Formula & Symmetry & Case & Functional & Remark & Result \\
\hline
Zr/h-BN (one Zr atom, pristine unsupported monolayer) & - & at the saddle point for penetration through the sheet & r2SCAN+rVV10 & - & E_def of the sheet 13.29 eV \\
one added water molecule (whole or as two hydroxyls) in amorphous InGaZnO4 of low density (5.24 g/cm³) & - & at a site beside a void where it rests at charge 0 as two hydroxyls, with O bonded to Ga at 1.97 Å, Zn at 2.06 Å, In at 2.42 Å, and O bonded to Ga at 1.96 Å, Ga at 1.98 Å & HISS & a learned potential made the glass; not checked against measurements, and a related check on crystals missed; one site in one model & reaction energy for dissociation of the molecule into two hydroxyls -0.47 eV \\
Ta adatom on a freestanding 2H-WSe2 monolayer & - & - & r2SCAN+rVV10 & - & equilibrium charge state at midgap 0.00 e \\
amorphous SiO2 with 4.1 OH groups/nm² & - & surface Si atom (bonded to 3 O, and to F of the adsorbate; 3.6 Å below the adsorbate-free surface's top heavy atom) beside reacted WF6 (split into F5W (on O) and F (on Si)), 0.69 nm⁻² coverage & PBEsol ΔSCF on r2SCAN+rVV10 geometries & its lab check passed, but had no case like this; one small patch, and a learned potential made the glass; the surface is metastable, as it has a lower form; other products may be lower & Si 2p3/2 core-level binding energy (CLBE, from the surface's pre-adsorption vacuum level, aligned to one measured peak) 108.93 eV; Si 2p3/2 binding energy shift relative to the substrate peak 0.34 eV \\
gaseous CH2FO⁻ & - & anion of: fluoromethoxy radical & ωB97M-V//ωB97X-D3(BJ) & - & ground state multiplicity M 1 \\
HfO2 & Pca21 & (O_i + O_i) complex, ground-state structure at each charge state q & HSE & not checked against measurements & V_rel (q = 0) 13.0 Å3; formation energy sensitivity to equibiaxial tensile strain in the (001) plane for the defect with charge 0, ∂E_form/∂ε -123 meV/%; strain coefficient of the formation energy for uniaxial stress along [100], tension positive, charge state q = 0 -67 meV/% \\
cubic BN & - & (V_N + V_B) complex, charge -1, spin 1/2, about Cs symmetry, nucleus: N with 3 B at 1.51 to 1.52 Å, with the most spin & PBEsol on HSE06 geometries & - & isotropic part of the nitrogen-14 hyperfine tensor 36.9 MHz; b(¹⁴N) in A∥ = a + 2b 23.8 MHz; ¹⁴N nuclear quadrupole coupling constant 0.84 MHz; Voronoi spin population of the atom 0.452 electrons \\
BN(C(CH3)(NCH3))(CH3) adsorbed at the (111) facet of Cu & - & - & rev-vdW-DF2 & - & minimum adsorbate–surface B–Cu distance 1.97 Å; minimum adsorbate–surface N–Cu distance 2.04 Å; B–N bond length in the adsorbate 1.44 Å; longest nitrogen-carbon bond length in the adsorbate 1.47 Å; C-C bond length of the adsorbed species 1.50 Å \\
the gas-phase reaction MoEt5 → MoHEt4 + C2H4 & - & - & r2SCAN-D4//PBE0-D3(BJ) & not checked against measurements & reaction enthalpy at 298 K 92.5 kJ mol⁻¹ \\
gaseous BO⁺ & - & cation of: boron monoxide & ωB97M-V//ωB97X-D3(BJ) & - & ground state multiplicity M 1 \\
CH3C(CH3)O(ads) → CH3CCH3(ads) + O(ads) on Al-terminated γ-TiAl(110) & - & - & rev-vdW-DF2 & not checked against measurements & ΔE_rxn (species adsorbed separately) -0.84 eV \\
gas-phase dissociative ionization e⁻ + Se(NMe2)(OH) → Se(OH)⁺ + NMe2 + 2 e⁻ & - & - & PBE0-D3(BJ)//ωB97X-D3(BJ) & not checked against measurements & 0 K thermochemical threshold energy 11.27 eV \\
gas-phase reaction Al(hfac)3 + H2O → Al(OH)(hfac)2 + Hhfac & - & hfac: hexafluoroacetylacetonato & ωB97M(2)//PBE0-D3(BJ) & not checked against measurements & reaction enthalpy at 298 K 107.0 kJ mol⁻¹ \\
ZnO(0001) (wurtzite, hydroxylated, bridging OH 5.6/nm²) & - & reaction O-H* + SiMe3(NMe2) → O-SiMe3* + HNMe2 (SiMe3(NMe2) = (dimethylamino)trimethylsilane), in-plane cell area 1.08 nm², pressure of the gas 10 Pa & transition-state theory on rev-vdW-DF2//r2SCAN+rVV10 & this method missed its lab check on sticking probabilities; a lower path may exist; includes a rearrangement of the surface; the polar slab has an unscreened field; with estimated vibrations & log10 of the rate constant from the adsorbed state in s⁻¹ at 250 °C 4.9 \\
wurtzite AlN containing 8.33 at.% gadolinium relative to total cations & - & film orientation (0001), +2% biaxial strain, Al44Gd4N48 simulation cell, one quasi-random structure & HSE06 on r2SCAN+rVV10 geometries & this method missed its lab check; 4f levels left out & computed bandgap energy (counting any defect levels) 4.68 eV \\
reaction Mo((CH3)3CN)2(N(CH3)2)2* → Mo(CH3C(CH2)(CH3)N)((CH3)3CN)(N(CH3)2)2* + H* on Mo(110) precovered with 24.0 B per nm² & - & slab cell with a surface area of 1.75 nm² & rev-vdW-DF2 & this method missed its lab check on clean surfaces' barriers; the search may have missed a lower arrangement of the layer & activation energy from the adsorbed reactant 1.52 eV; TS energy vs. gas-phase reactant -2.41 eV \\
an isolated pair of neutral Li and Ti atoms & - & lowest electronic state found, relative to the separate atoms & scalar-relativistic PBE0 & not checked against measurements & energy relative to the separated atoms at R = 0.3 Å 688.1 eV; energy relative to the separated atoms at R = 0.35 Å 474.1 eV; energy relative to the separated atoms at R = 0.4 Å 336.7 eV; energy relative to the separated atoms at R = 0.45 Å 246.7 eV; energy relative to the separated atoms at R = 0.5 Å 186.2 eV; energy relative to the separated atoms at R = 0.6 Å 113.6 eV \\
clean monoclinic ZrO2(-111) surface & - & surface Zr atom (bonded to 8 O; 4.6 Å below the adsorbate-free surface's top heavy atom; one of 2 alike) beside reacted F2 (split into 2 × F (on Zr)), 0.75 nm⁻² coverage & PBEsol ΔSCF on r2SCAN+rVV10 geometries & its lab check passed, but had no case like this; other products may be lower; less sure for a transition metal in a compound & Zr 3d5/2 binding energy shift relative to the substrate peak -0.12 eV \\
single gas-phase pair of neutral Fe and I atoms & - & pair energy minus the sum of the isolated-atom energies, lowest state found & scalar-relativistic MP2 & not checked against measurements & energy relative to the separated atoms at R = 0.5 Å 2103.3 eV; energy relative to the separated atoms at R = 0.6 Å 1130.2 eV; energy relative to the separated atoms at R = 0.7 Å 660.0 eV; energy relative to the separated atoms at R = 0.8 Å 409.5 eV; energy relative to the separated atoms at R = 0.9 Å 261.6 eV; energy relative to the separated atoms at R = 1 Å 165.6 eV \\
hydrogenated amorphous silicon (a-Si:H) containing 10% hydrogen (H12Si108 supercell) & - & reaction Si-H + H2 → Si-H + H2 of one molecule with one Si-H bond, at one 1.49 Å bond picked as typical, with the attacked Si bonded to 1 H and 3 Si, and the leaving H to 1 Si & r2SCAN on r2SCAN+rVV10 geometries & barely checked against measurements; a learned potential made the glass; other bonds change too; some cells of the glass have a lower form; probably about 0.2 eV too low, to judge by coupled cluster on molecules & transition-state energy relative to the gas-phase molecule and pristine glass 2.61 eV \\
(307)[010] symmetric tilt grain boundary in MoSi2 with the C11b structure & - & - & RPBE & not checked against measurements & grain boundary energy per unit area 1.529 J/m2 \\
substrate-free Hf0.5Zr0.5O2 film 6 cation layers thick, cut parallel to the (010) plane of the monoclinic P21/c crystal & - & Hf and Zr ordered on alternate planes, bare 2×1 slab & r2SCAN+rVV10 & not checked against measurements; the k-mesh can miss a band edge & Eea relative to the bulk conduction-band edge (mean of both sides) 3.90 eV \\
wurtzite GaN containing 16.7 at.% scandium relative to total cations & - & film orientation (0001), -3% biaxial strain, Ga40Sc8N48 simulation cell, one quasi-random structure & r²SCAN & not checked against measurements & squared thickness-mode coupling factor k_t² 0.7 % \\
amorphous TiO2 with 4.1 OH per nm² & - & reaction O-H* + Ru(tmm)(CO)3 → O-Ru(CO)3(tmm·H)* (Ru(tmm)(CO)3 = tricarbonyl(trimethylenemethane)ruthenium) at a full inhibitor layer of trimethoxy(propyl)silane (bound by Si(nPr)(OMe)3 + H* → SiC5H13O2* + CH4O; 2.0 per nm²), 1.46 nm² cell & optB88-vdW//r2SCAN+rVV10 & not checked against measurements; one patch of a glass that a learned potential made & TS energy relative to separated reactants 1.11 eV; surface reaction barrier starting from the adsorbed state 1.99 eV; transition-state energy difference between the inhibited and uninhibited surfaces (inhibited − uninhibited, each at its best site) 1.01 eV; reaction energy with the products still adsorbed, referenced to the separated reactants -0.46 eV \\
cyclo[C(CHCH3)CHCHCHCH] adsorbed on Al-terminated RuAl(100) & - & - & rev-vdW-DF2 & - & ΔE_ZPE,ads -0.01 eV; total net Bader charge summed over the adsorbate atoms -1.57 e; work function shift on adsorption at 1 adsorbate per 1.07 nm² 0.09 eV; harmonic ν_max of the adsorbate 3123 cm-1 \\
TiN (100), bare & - & reaction RuCp2 → C10H9Ru* + H* (by C-H scission, on the surface's metal atoms; RuCp2 = bis(cyclopentadienyl)ruthenium) at a full inhibitor layer of 3-hexyne (bound by hexyne → C6H9* + ½ H2; 2.8 per nm²), less one molecule per cell,, in-plane cell area 1.78 nm² & r2SCAN+rVV10 & not checked against measurements & TS energy relative to separated reactants 0.78 eV; surface reaction barrier starting from the adsorbed state 1.72 eV; transition-state energy difference between the inhibited and uninhibited surfaces (inhibited − uninhibited, each at its best site) 0.04 eV; reaction energy with the products still adsorbed, referenced to the separated reactants 0.05 eV \\
gas-phase reaction Al(CH3CH(CH3)O)(C2H5)2 → Al(C2H5)2(CH3) + CH3CHO & - & - & ωB97M(2)//PBE0-D3(BJ) & not checked against measurements & reaction enthalpy at 298 K 178.0 kJ mol⁻¹ \\
the gas-phase dissociative electron attachment e⁻ + SiH2(nPr) → SiH(nPr)⁻ + H & - & - & r2SCAN-D4//ωB97X-D3(BJ) & not checked against measurements & 0 K thermochemical threshold energy 2.10 eV \\
Ni2Si & Pnma & Cu on Ni's site, the 4c Ni site whose nearest neighbor is Si at 2.29 Å & PBEsol + defect scattering theory & not checked against measurements & orientationally averaged specific residual resistivity (dilute limit) 3.03 μΩ cm per at.% \\
alpha-Al2O3 & - & Pd_Al & r²SCAN & - & dNN(Pd–O) at q = +1 1.98 Å; Δr(Pd) from the lattice site, q = +1 0.08 Å; dNN(Pd–O) at q = 0 1.98 Å; Δr(Pd) from the lattice site, q = 0 0.02 Å; dNN(Pd–O) at q = -1 2.07 Å; Δr(Pd) from the lattice site, q = -1 0.07 Å \\
Si-substituted GaAs (F-43m, 3.12% Si occupancy on the As site, 6.9×10²⁰ cm⁻³) & - & periodic dopants in charge state q = 0, undoped lattice parameters from r2SCAN, w/o SOC & r²SCAN & not checked against measurements & depth of the Fermi level below the VBM 0.217 eV; CBM position above EF 1.133 eV \\
AlNi & Pm-3m & Br_i, lowest-energy site, Br coordinated by 4 Ni and 4 Al & r²SCAN & - & partial charge on bromine from Bader analysis -0.99 e; Bader atomic volume of bromine 17.4 Å3 \\